Compound & Symmetry & measured & Functional & Result \\
\hline
hexagonal Zr2Tc3Si & P6_3/mmc, #194 & - & DFT-r2SCAN & ρ 8.45 g/cm3; decomposition energy (negative if stable) 97 meV per atom; E_coh 6.36 eV atom⁻¹; N(E_F) 0.75 per eV per atom \\
rhombohedral Rb2Co2O5 & R32, #155 & - & r²SCAN+U & formation energy per atom -1.21 eV atom⁻¹ \\
NaBaCd4 & F-43m & - & DFT-r2SCAN & volume 27.5 Å³/atom \\
hexagonal Sc2Os3Si & P6_3/mmc, #194 & - & DFT-r2SCAN & total magnetic moment per atom 0.25 μ_B/atom \\
orthorhombic Cr2TiNbO8 & Imm2, #44 & - & PBE+U & volume 10.7 Å³/atom \\
orthorhombic germanium(IV) selenide & Fdd2, #43 & GeSe2 (phase not stated): formation enthalpy -93.2 kJ/mol, or -0.322 eV/atom (single crystal, 298.15 K, mean of two discrepant calorimetric methods, uncertainty 12 kJ/mol, fluorine combustion) & HSEsol & formation energy per atom -0.31 eV atom⁻¹ \\
tetragonal V2Si & I4/mcm, #140 & V2Si (phase not stated): density 5.48 g/cm³ (288 to 298 K) & DFT-PBE & ρ 5.40 g/cm3; decomposition energy (negative if stable) 110 meV per atom; E_coh 5.54 eV atom⁻¹; N(E_F) 1.15 per eV per atom \\
orthorhombic cadmium dibromide & Pnnm, #58 & - & DFT-r2SCAN & volume 29.5 Å³/atom \\